{"compound": "orthorhombic Zr3AlSe", "space_group": "Cmcm", "method": "r²SCAN", "calculated band gap [eV]": 0.0}
{"compound": "(001)-oriented tetragonal Fe2Pt2Ni3 surface", "space_group": "I4/mmm", "system": "t_film = 12.4 Å", "method": "r²SCAN", "remark": "doubtful: it includes the strain energy of another functional's geometry", "surface energy [J/m2]": 2.5}
{"compound": "ScHf2Zn9", "space_group": "C2/m", "method": "SevenNet-0 (machine-learned potential)", "formation energy [eV/atom]": -0.2}
{"compound": "tetragonal Cs4IrRhBr10", "space_group": "I4/mmm", "method": "PET-OMat-S (machine-learned potential)", "formation energy [eV/atom]": -1.2}
{"compound": "MgO2", "space_group": "Pa-3", "system": "Ag substituting for Mg, 1 in 16", "method": "r²SCAN", "net spin moment of the cell [μB]": 1, "largest spin moment on one atom [μB]": 0.403}
{"compound": "monoclinic Zn3Al2Sn3N8", "space_group": "Pm", "system": "neutral interstitial Zn (Zn_i), relative to the pure elements, supercell of 32 atoms", "method": "HSE06", "remark": "doubtful: it includes the strain energy of another functional's geometry", "formation energy [eV]": 0.8}
{"compound": "TiNb2Mo3", "space_group": "Cmm2", "method": "MS-B86bl", "calculated band gap [eV]": 0.0}
{"compound": "Zr4S5SeTe2", "space_group": "Pm", "method": "r²SCAN+SOC", "density of states within about 0.4 eV of the Fermi level [states/eV per atom]": 0.142}
{"compound": "(11-20)-oriented rhombohedral La2ZnPtO6 surface", "space_group": "R-3", "system": "t_film = 5.7 Å", "method": "HSE06", "calculated band gap [eV]": 2.0}
{"compound": "rhombohedral Sc4Zn3Si", "space_group": "R-3m", "system": "neutral Sc-on-Zn antisite (ScZn) (next to 8 Sc, 3 Si and 3 Zn), 32-site supercell", "method": "TM", "density of states within about 0.4 eV of the Fermi level [states/eV per atom]": 0.804}
{"compound": "monoclinic Y2VO5", "space_group": "C2/c", "system": "S replacing O (S_O) (site 2 of 5), site fraction 1/20", "method": "HISS", "calculated widest gap near the Fermi level [eV]": 3.756, "calculated gap between filled and empty levels [eV]": 3.756, "net spin moment of the cell [μB]": 4, "largest spin moment on one atom [μB]": 0.781}
{"compound": "orthorhombic Ca2SnO4", "space_group": "Pbam", "system": "Na replacing Ca (NaCa), site fraction 1/8", "method": "r²SCAN+D3(BJ)", "net spin moment of the cell [μB]": 1, "largest spin moment on one atom [μB]": 0.161}
{"compound": "orthorhombic Ti3VC3", "space_group": "Cmcm", "method": "PET-MAD-S 1.6 (machine-learned potential)", "shear modulus (Hill average) [GPa]": 119.4, "Young's modulus (Hill average) [GPa]": 291.9, "Poisson's ratio (Hill average)": 0.222, "longitudinal speed of sound in a polycrystal [km/s]": 8.252, "transverse speed of sound in a polycrystal [km/s]": 4.932, "elastic Debye temperature [K]": 727.5}
{"compound": "(001)-oriented orthorhombic CoPd2 surface", "space_group": "Immm", "system": "t_film = 12.1 Å", "method": "PBEsol", "surface energy [J/m2]": 2.1}
{"compound": "monoclinic K2SnZrSe4", "space_group": "P2/m", "system": "neutral interstitial Se (Se_i), relative to the pure elements, supercell of 32 atoms", "method": "r²SCAN", "formation energy [eV]": 1.1}
{"compound": "monoclinic V5Se2S2", "space_group": "C2/m", "method": "MACE-MPA-0 (machine-learned potential)", "volume [Å³/atom]": 15}